DFT results

Task: estimate the r2SCAN meta-GGA result for Ti$_{2}$Hf$_{4}$C$_{3}$Sb$_{3}$ (#15).
Answer: E$_{f}$ -0.80 eV per atom

Task: estimate the r2SCAN meta-GGA result for Au2HfAl (P63/mmc).
Answer: E$_{f}$ -0.52 eV per atom

Q: What does r²SCAN+rVV10 give for C3H10N2O5 (Pna21)?
A: The E$_{f}$ is -0.78 eV per atom.

Q: What does r2SCAN meta-GGA give for UCaSbO$_{2}$ (#107)?
A: The E$_{f}$ is -2.62 eV per atom.

Q: What does r²SCAN+rVV10 give for C$_{18}$H$_{10}$S$_{2}$ (#14)?
A: The E$_{f}$ is 0.05 eV per atom.

Task: estimate the r²SCAN+rVV10 result for La$_{4}$GeSb$_{2}$ (#122).
Answer: E$_{f}$ -1.22 eV per atom

Q: What does r²SCAN+U give for Mn$_{4}$LaSr$_{3}$O$_{10}$ (#6)?
A: The E$_{f}$ is -2.71 eV per atom.

Q: What does r2SCAN meta-GGA give for Zn$_{2}$CuPt$_{2}$CoTi$_{2}$ (#115)?
A: The E$_{f}$ is -0.60 eV per atom.